First-principles data

According to PET-OMat-S (machine-learned potential), Ni4Co3 (I4/mmm, #139) has an elastic stiffness c44 of 136.4 GPa and a polycrystalline Poisson's ratio ν (Hill average) of 0.277.
According to MACE-MPA-0 (machine-learned potential), VMoCr2N4 (P-6m2, #187) has an elastic stiffness c44 of 128.2 GPa, a polycrystalline Poisson's ratio ν (Hill average) of 0.301, a polycrystalline longitudinal sound velocity of 8.344 km s⁻¹, a polycrystalline transverse sound velocity of 4.450 km s⁻¹ and a Debye temperature from elastic wave velocities of 712.9 K.
At the DFT (PBEsol) level, Al2SrAs2 (P6_3/mmc, #194) shows an elastic stiffness c44 of 36.93 GPa, a polycrystalline Poisson's ratio ν (Hill average) of 0.231, a polycrystalline longitudinal sound velocity of 5.285 km s⁻¹, a polycrystalline transverse sound velocity of 3.125 km s⁻¹ and a Debye temperature from elastic wave velocities of 355.6 K.
According to PET-OMat-S (machine-learned potential), Cu3Ag5 (R3m, #160) has an elastic stiffness c44 of 24.82 GPa, a polycrystalline Poisson's ratio ν (Hill average) of 0.377, a polycrystalline longitudinal sound velocity of 3.777 km s⁻¹, a polycrystalline transverse sound velocity of 1.679 km s⁻¹ and a Debye temperature from elastic wave velocities of 225.3 K.
At the PET-OMat-S (machine-learned potential) level, FeNb2 (I4/mmm, #139) shows an elastic stiffness c44 of 53.47 GPa, a polycrystalline Poisson's ratio ν (Hill average) of 0.390, a polycrystalline longitudinal sound velocity of 5.341 km s⁻¹, a polycrystalline transverse sound velocity of 2.272 km s⁻¹ and a Debye temperature from elastic wave velocities of 303.8 K.
At the DFT (PBEsol) level, zircon-type YbAsO4 shows an elastic stiffness c44 of 71.98 GPa, a polycrystalline Poisson's ratio ν (Hill average) of 0.308, a polycrystalline longitudinal sound velocity of 5.905 km s⁻¹, a polycrystalline transverse sound velocity of 3.112 km s⁻¹ and a Debye temperature from elastic wave velocities of 446.1 K.
At the SevenNet-l3i5 (machine-learned potential) level, Ti2HfScSb2 (I4mm, #107) shows an elastic stiffness c44 of 38.51 GPa, a polycrystalline Poisson's ratio ν (Hill average) of 0.329, a polycrystalline longitudinal sound velocity of 4.496 km s⁻¹, a polycrystalline transverse sound velocity of 2.268 km s⁻¹ and a Debye temperature from elastic wave velocities of 275.6 K.
According to MACE-MPA-0 (machine-learned potential), Al3RhIr2Hf3 (P-62m, #189) has an elastic stiffness c44 of 98.42 GPa, a polycrystalline Poisson's ratio ν (Hill average) of 0.364, a polycrystalline longitudinal sound velocity of 4.463 km s⁻¹, a polycrystalline transverse sound velocity of 2.061 km s⁻¹ and a Debye temperature from elastic wave velocities of 268.6 K.
At the PET-OMat-S+D3(BJ) (machine-learned potential) level, Bi5SbS4Te5 (P3m1, #156) shows an elastic stiffness c44 of 21.54 GPa and a polycrystalline Poisson's ratio ν (Hill average) of 0.297.
According to PET-OMat-S (machine-learned potential), Ni15Sn4Sb (P4/mmm) has an elastic stiffness c44 of 89.89 GPa and a polycrystalline Poisson's ratio ν (Hill average) of 0.304.
According to MACE-MPA-0 (machine-learned potential), HfSc2P2 (P4/mbm, #127) has an elastic stiffness c44 of 76.07 GPa, a polycrystalline Poisson's ratio ν (Hill average) of 0.238, a polycrystalline longitudinal sound velocity of 5.782 km s⁻¹, a polycrystalline transverse sound velocity of 3.389 km s⁻¹ and a Debye temperature from elastic wave velocities of 429.9 K.
At the Stillinger-Weber (force field) level, ZnCd4S4Te (I-4m2, #119) shows an elastic stiffness c44 of 30.80 GPa, a polycrystalline Poisson's ratio ν (Hill average) of 0.292, a polycrystalline longitudinal sound velocity of 4.513 km s⁻¹, a polycrystalline transverse sound velocity of 2.444 km s⁻¹ and a Debye temperature from elastic wave velocities of 276.6 K.
At the EAM (force field) level, ordered Zr0.2Ti0.8Fe (P4/mmm, #123) shows an elastic stiffness c44 of 90.46 GPa, a polycrystalline Poisson's ratio ν (Hill average) of 0.328, a polycrystalline longitudinal sound velocity of 5.711 km s⁻¹, a polycrystalline transverse sound velocity of 2.888 km s⁻¹ and a Debye temperature from elastic wave velocities of 396.5 K.
At the DFT (PBEsol) level, Ru2Pt2NiAl5 (P4/mmm) shows an elastic stiffness c44 of 104.1 GPa, a polycrystalline Poisson's ratio ν (Hill average) of 0.315, a polycrystalline longitudinal sound velocity of 5.673 km s⁻¹, a polycrystalline transverse sound velocity of 2.951 km s⁻¹ and a Debye temperature from elastic wave velocities of 414.9 K.
At the DFT (r2SCAN) level, K3H2Cl (P-3m1, #164) shows an elastic stiffness c44 of 12.29 GPa, a polycrystalline Poisson's ratio ν (Hill average) of 0.226, a polycrystalline longitudinal sound velocity of 4.136 km s⁻¹, a polycrystalline transverse sound velocity of 2.462 km s⁻¹ and a Debye temperature from elastic wave velocities of 274.8 K.
According to PET-OMat-S (machine-learned potential), NiRb2H4 (I4/mmm, #139) has an elastic stiffness c44 of 5.17 GPa, a polycrystalline Poisson's ratio ν (Hill average) of 0.292, a polycrystalline longitudinal sound velocity of 2.864 km s⁻¹, a polycrystalline transverse sound velocity of 1.552 km s⁻¹ and a Debye temperature from elastic wave velocities of 189.6 K.